| crystal | symmetry | theory | mean distance from Ga to its 12 nearest neighbours [Å] | mean distance from Al to its 12 nearest neighbours [Å] |
|---|---|---|---|---|
| V3Zn6AlGa2 | No. 12 | DFT-r2SCAN | 2.688 | 2.684 |